DFT results

Ru2IrCo(11-20) in P-6m2, No. 187, 4.0 Å film
functional: HSEsol
work function: 4.78 eV

MoCo2Al(1 1 0) in P4/mmm, No. 123, 9.5 Å film
functional: rev-vdW-DF2
work function: 4.81 eV

NbMo4, film, in (010) orientation,, about 9 Å thick ({110} on the underlying cubic axes), with W for the outermost Mo
functional: hybrid DFT (HSE06)
work function: 4.86 eV

orthorhombic RuB2(1 0 0), 14.3 Å film
functional: DFT (r2SCAN)
work function: 5.02 eV

Mg2InN(11-20) in R-3m, No. 166, 8.0 Å film
functional: DFT (r2SCAN)
work function: 3.90 eV

Ni8Sb(1 0 0) in I4/mmm, No. 139, 11.3 Å film
functional: hybrid DFT (HSE06)
remark: doubtful
work function: 3.81 eV

Zr2Co3Al(10-10) in P63/mmc, No. 194, 4.4 Å film
functional: HSE03
remark: doubtful
work function: 3.37 eV

SrAgZnSi2(1 0 0) in I-4m2, No. 119, 6.4 Å film
functional: DFT (PBEsol)
work function: 3.85 eV